Simulation summary

- the gas-phase dissociative electron attachment e⁻ + GaH2(OSiMe3) → GaH(OSiMe3)⁻ + H: r2SCAN-D4//ωB97X-D3(BJ) (remark: not checked against measurements) 0 K thermochemical limit for the reaction 1.63 eV
- the gas-phase ion-pair formation e⁻ + InMe2Et → InMeEt⁺ + CH3⁻ + e⁻: CCSD(T)//ωB97X-D3(BJ) (remark: not checked against measurements) 0 K thermochemical limit for the reaction 8.42 eV
- gas-phase dissociative ionization e⁻ + InMe(NHMe) → In(NHMe) + CH3⁺ + 2 e⁻: B2GP-PLYP-D3(BJ)//ωB97X-D3(BJ) (remark: not checked against measurements) 0 K thermochemical limit for the reaction 10.49 eV
- gas-phase ion-pair formation e⁻ + SiH2(thf) → SiH2⁻ + THF⁺ + e⁻, thf: tetrahydrofuran: B2GP-PLYP-D3(BJ)//ωB97X-D3(BJ) (remark: not checked against measurements) 0 K thermochemical limit for the reaction 9.26 eV
- gas-phase dissociative ionization e⁻ + GaMe2(NiPr2) → GaMe2⁺ + NiPr2 + 2 e⁻: B2GP-PLYP-D3(BJ)//ωB97X-D3(BJ) (remark: not checked against measurements) 0 K thermochemical limit for the reaction 9.31 eV
- gas-phase dissociative ionization e⁻ + WCp(NO) → W(NO)⁺ + Cp + 2 e⁻: PBE0-D3(BJ)//ωB97X-D3(BJ) (remark: not checked against measurements; a ground state's spin is unsure) 0 K thermochemical limit for the reaction 12.25 eV
- dissociative ionization of gas-phase NbCl4(NCO) by electron impact to give NbCl3(NCO)⁺ + Cl + 2e⁻: ωB97M-V//ωB97X-D3(BJ) (remark: not checked against measurements) 0 K thermochemical limit for the reaction 10.51 eV
- gas-phase dissociative ionization e⁻ + Hf(NH2)3(NMe2) → Hf(NH2)3⁺ + NMe2 + 2 e⁻: r2SCAN-D4//ωB97X-D3(BJ) (remark: not checked against measurements) 0 K thermochemical limit for the reaction 9.62 eV
- gas-phase dissociative ionization e⁻ + TiF4(py) → TiF3(py) + F⁺ + 2 e⁻, py: pyridine: B2GP-PLYP-D3(BJ)//ωB97X-D3(BJ) (remark: not checked against measurements) 0 K thermochemical limit for the reaction 22.72 eV
- the gas-phase dissociative ionization e⁻ + SnHMe2 → SnHMe + CH3⁺ + 2 e⁻: CCSD(T)//ωB97X-D3(BJ) (remark: not checked against measurements) 0 K thermochemical limit for the reaction 11.49 eV
- the gas-phase dissociative ionization e⁻ + IrOBr → IrO⁺ + Br + 2 e⁻: CCSD(T)//ωB97X-D3(BJ) (remark: not checked against measurements; some of this molecule's thresholds have a large triples correction; spin-contaminated) 0 K thermochemical limit for the reaction 12.97 eV
- gas-phase dissociative ionization e⁻ + BHEt → BH + C2H5⁺ + 2 e⁻: CCSD(T)//ωB97X-D3(BJ) (remark: not checked against measurements) 0 K thermochemical limit for the reaction 11.38 eV
- dissociative electron attachment to gas-phase NiCl2(THF) yielding NiCl2⁻ and tetrahydrofuran, thf: tetrahydrofuran: B2GP-PLYP-D3(BJ)//ωB97X-D3(BJ) (remark: not checked against measurements) 0 K thermochemical limit for the reaction -2.27 eV
- gas-phase dissociative electron attachment e⁻ + Zr(CH2Ph)Cl3 → Zr(CH2Ph)Cl2⁻ (rearranged) + Cl: ωB97M-V//ωB97X-D3(BJ) (remark: not checked against measurements) 0 K thermochemical limit for the reaction 2.95 eV
- the gas-phase dissociative ionization e⁻ + Au(CNMe) → Au⁺ + CNMe + 2 e⁻, CNMe: methyl isocyanide: PBE0-D3(BJ)//ωB97X-D3(BJ) (remark: not checked against measurements) 0 K thermochemical limit for the reaction 10.33 eV
- gas-phase ion-pair formation e⁻ + InMeCl2 → InCl2⁻ + CH3⁺ + e⁻: PBE0-D3(BJ)//ωB97X-D3(BJ) (remark: not checked against measurements) 0 K thermochemical limit for the reaction 9.35 eV
- gas-phase dissociative electron attachment e⁻ + CoCp(CO)(NH3) → CoCp(CO)⁻ + NH3: ωB97M-V//ωB97X-D3(BJ) (remark: not checked against measurements; a ground state's spin is unsure; spin-contaminated) 0 K thermochemical limit for the reaction -0.29 eV
- gas-phase dissociative ionization e⁻ + ZrCl(OMe)3 → ZrCl(OMe)2 + OCH3⁺ (rearranged) + 2 e⁻: r2SCAN-D4//ωB97X-D3(BJ) (remark: not checked against measurements) 0 K thermochemical limit for the reaction 12.11 eV
- the gas-phase dissociative electron attachment e⁻ + Zn(NHMe) → Zn + NHMe⁻: r2SCAN-D4//ωB97X-D3(BJ) (remark: not checked against measurements) 0 K thermochemical limit for the reaction 0.47 eV
- gas-phase dissociative electron attachment e⁻ + GaH2(SiMe3) → GaH(SiMe3)⁻ + H: r2SCAN-D4//ωB97X-D3(BJ) (remark: not checked against measurements) 0 K thermochemical limit for the reaction 2.04 eV
- electron-induced heterolytic cleavage NbFCl4 → NbFCl3⁺ + Cl⁻ in the gas phase: r2SCAN-D4//ωB97X-D3(BJ) (remark: not checked against measurements) 0 K thermochemical limit for the reaction 7.43 eV
- the gas-phase dissociative electron attachment e⁻ + GeH3(iPr) → GeH3⁻ + iPr: r2SCAN-D4//ωB97X-D3(BJ) (remark: not checked against measurements) 0 K thermochemical limit for the reaction 1.14 eV
- the gas-phase dissociative ionization e⁻ + HfEt(NMe2)3 → HfEt(NMe2)2⁺ (rearranged) + NMe2 + 2 e⁻: ωB97M-V//ωB97X-D3(BJ) (remark: not checked against measurements) 0 K thermochemical limit for the reaction 9.54 eV
- dissociative electron capture by gaseous LaOBr to give LaBr + O⁻: PBE0-D3(BJ)//ωB97X-D3(BJ) (remark: not checked against measurements; a ground state's spin is unsure) 0 K thermochemical limit for the reaction 6.15 eV
- the gas-phase ion-pair formation e⁻ + ZrCl(OMe)3 → Zr(OMe)3⁺ + Cl⁻ + e⁻: PBE0-D3(BJ)//ωB97X-D3(BJ) (remark: not checked against measurements) 0 K thermochemical limit for the reaction 7.48 eV
- gas-phase dissociative electron attachment e⁻ + Si(vinyl)F2 → SiF2⁻ + C2H3: B2GP-PLYP-D3(BJ)//ωB97X-D3(BJ) (remark: not checked against measurements) 0 K thermochemical limit for the reaction 1.88 eV
- gas-phase dissociative ionization e⁻ + ZrF(NMe2)2 → Zr(NMe2)2⁺ + F + 2 e⁻: B2GP-PLYP-D3(BJ)//ωB97X-D3(BJ) (remark: not checked against measurements) 0 K thermochemical limit for the reaction 12.31 eV
- dissociative electron attachment to gas-phase SiF2Br yielding SiF2⁻ + Br: PBE0-D3(BJ)//ωB97X-D3(BJ) (remark: not checked against measurements) 0 K thermochemical limit for the reaction 1.67 eV
- gas-phase dissociative electron attachment e⁻ + PhOMe → C7H7O (SMILES [CH2]Oc1ccccc1) + H⁻, parent molecule: anisole: r2SCAN-D4//ωB97X-D3(BJ) (remark: not checked against measurements) 0 K thermochemical limit for the reaction 3.25 eV
- gas-phase ion-pair formation e⁻ + SiHMeCl → SiMeCl⁺ + H⁻ + e⁻: r2SCAN-D4//ωB97X-D3(BJ) (remark: not checked against measurements) 0 K thermochemical limit for the reaction 10.27 eV
- gas-phase dissociative ionization e⁻ + MoCl(NCMe)2 → MoCl(NCMe)⁺ + MeCN + 2 e⁻, NCMe: acetonitrile: B2GP-PLYP-D3(BJ)//ωB97X-D3(BJ) (remark: not checked against measurements) 0 K thermochemical limit for the reaction 7.10 eV
- gas-phase dissociative electron attachment e⁻ + CrCp → Cr⁻ + Cp: r2SCAN-D4//ωB97X-D3(BJ) (remark: not checked against measurements) 0 K thermochemical limit for the reaction 1.90 eV